When calcite-type GaBO3 is calculated with r2SCAN, the calculated band gap is 4.98 eV.
When Re2S2TeSe [Imm2, #44] is calculated with vdW-DF3-opt1, the formation energy is -0.50 eV/atom.
We ran r2SCAN+D3(BJ) on cubic CsCaBr3 ([001] axis strained uniaxially by +0.5%) and found that its energy relative to the unstrained cell is 0.101 meV/atom and its uniaxial stress, positive in tension is 0.249 GPa.
When NbCoPb [F-43m] is calculated with LDA, the lowest optical phonon at the zone centre (negative if imaginary) is 184.6 cm⁻¹ and the birefringence (extraordinary less ordinary index) is 0.000.